Calculated properties

crystal; space group; theory; result
La5Y2In; Fmm2; r²SCAN; "optical dielectric constant (real part, 633 nm) -10; imaginary part of the dielectric function at 633 nm 23"
In5ZnZr6; #65; r²SCAN; ρ × λ (worst axis) 21.4 ×10⁻¹⁶ Ω m²
CuRhHfSc; #216; r²SCAN; electronic density of states at the Fermi level N(EF) 0.64 per eV per atom
ZnRa3Ge2O8; #164; r²SCAN; "ab-plane effective electron mass 0.32 m0; me* along c 0.35 m0"
Pu3Cs2S6; #12; r2SCAN+rVV10; formation energy per atom -1.93 eV/atom
manganese tellurite (MnTeO3); #62; r2SCAN+U; "me* along c 0.80 m0; electron effective mass along the a axis 1.1 m0; conduction-band effective mass along b 1.1 m0"
Sm3CuSiS7; P63; r²SCAN; conduction-band effective mass 0.83 m0
GaRh2Sc; #123; r²SCAN; "reflection dip wavelength λ_dip 530 nm; reflectance R(λ_dip) 48 %"
Ta2AcTlO7; #123; r²SCAN; E(VB) − E(VB−1) 0.00 eV
MnZnSe2; #156; HSE; calculated energy gap 2.57 eV
PbMgNiF6; P-31c; r2SCAN+U; Weiss temperature θW -1.0 K
MgAg2SiS4; #82; r²SCAN; "dE_g/dP 53.1 meV/GPa; calculated V(dE_g/dV) -3.35 eV; calculated direct-gap volume deformation potential aV -3.00 eV; bulk modulus under hydrostatic loading 63.0 GPa"
CsTl2C2O6; #2; r²SCAN; "interband contribution to ε2 at 3 eV 1.2; interband contribution to ε2 at 5 eV 1.5"
ScLiCsBr5; #15; r2SCAN + spin-orbit coupling; "VB spin splitting 0.00 meV; valence-band spin-splitting coefficient α 0.00 eV Å; spin-orbit-induced spin splitting in the conduction band 0.00 meV; spin-splitting parameter α of the conduction band 0.00 eV Å"
Al2Ag12Mg5; #12; r²SCAN; ρ × λ (worst axis) 17.9 ×10⁻¹⁶ Ω m²
Mn3WHf2; #166; r²SCAN; "saturation magnetic polarisation Js 0.46 T; Fermi-level spin polarization 35 %"
MnSr2As2; #72; r2SCAN+rVV10; conduction-band effective mass 0.52 m0
NiIn2SnTe; P4/mmm; r2SCAN+rVV10; "interband contribution to ε2 at 0.5 eV 24; interband contribution to ε2 at 0.75 eV 29; interband contribution to ε2 at 1 eV 25; interband contribution to ε2 at 1.25 eV 26; interband contribution to ε2 at 1.5 eV 29; interband contribution to ε2 at 2 eV 37"
Ni4Ba3Ge4; #71; r²SCAN; "interband contribution to ε2 at 3 eV 7.0; interband contribution to ε2 at 5 eV 6.0"
AgIrSc2C; #123; r²SCAN; B0 144 GPa
InBrCl4; #15; r2SCAN+rVV10; "electron effective mass parallel to the layers 5.0 m0; conduction-band density-of-states effective mass 6.7 m0; effective conduction band density of states (300 K) 4.3e+20 cm^-3; energy distance from the lowest conduction band to the next 0.01 eV; hole effective mass mp* 3.4 m0; in-plane mh* 2.4 m0"
Sn2Cd2As3P; #5; r2SCAN+rVV10; second-order elastic constant C46 0.2 GPa
VCo2Ga3; P4/mmm; r²SCAN; mean atomic volume 12.6 A^3/atom
CrLi5I8; #65; r2SCAN+U+rVV10; "size of the spin moment per chromium atom with spin-orbit interaction included 3.23 Bohr magnetons; net μ_spin (SOC) 3.02 μB per formula unit"